First-principles data

Task: estimate the DFT-r2SCAN result for monoclinic Cu₁₀BaP₄ (No. 12).
Answer: rigidity modulus 41.3 GPa, E-modulus 109 GPa, Poisson ratio 0.33, density ρ 6.96 g/cm3, K 103 GPa and universal anisotropic index 0.38

Q: What does DFT-r2SCAN give for orthorhombic Zn₅Rh (No. 65)?
A: The rigidity modulus is 44.2 GPa, the E-modulus is 119 GPa, the Poisson ratio is 0.34, the density ρ is 8.72 g/cm3, the K is 127 GPa and the universal anisotropic index is 2.5.

Q: What does DFT-r2SCAN give for triclinic Cu₂AgGeF₈ (No. 2)?
A: The rigidity modulus is 15.8 GPa, the E-modulus is 42.1 GPa, the Poisson ratio is 0.33, the density ρ is 4.93 g/cm3, the K is 37.8 GPa and the universal anisotropic index is 2.9.

Task: estimate the r²SCAN+U result for FeSb4O12 (P1).
Answer: rigidity modulus 77.0 GPa, E-modulus 190 GPa, Poisson ratio 0.23, density ρ 5.93 g/cm3, K 116 GPa and universal anisotropic index 0.77

Q: What does DFT-r2SCAN give for rhombohedral HfPdF₆ (No. 148)?
A: The rigidity modulus is 17.0 GPa, the E-modulus is 35.6 GPa, the Poisson ratio is 0.05, the density ρ is 5.45 g/cm3, the K is 9.4 GPa and the universal anisotropic index is 6.6.

Task: estimate the r²SCAN+rVV10 result for tetragonal Al₂SeS₂ (No. 109).
Answer: rigidity modulus 23.2 GPa, E-modulus 56.7 GPa, Poisson ratio 0.22, density ρ 2.72 g/cm3, K 33.4 GPa and universal anisotropic index 0.57

Q: What does r²SCAN+rVV10 give for hexagonal Nb₂Cs₃Cl₉ (No. 194)?
A: The rigidity modulus is 9.7 GPa, the E-modulus is 24.4 GPa, the Poisson ratio is 0.26, the density ρ is 3.71 g/cm3, the K is 17.1 GPa and the universal anisotropic index is 0.09.

Q: What does r²SCAN+U give for monoclinic MoHoSr₂O₆ (No. 14)?
A: The rigidity modulus is 72.5 GPa, the E-modulus is 187 GPa, the Poisson ratio is 0.29, the density ρ is 6.39 g/cm3, the K is 150 GPa and the universal anisotropic index is 0.26.